Calculated properties

r²SCAN+rVV10 gives mercurous bromide (space group #139) a computed bandgap of 2.2 eV.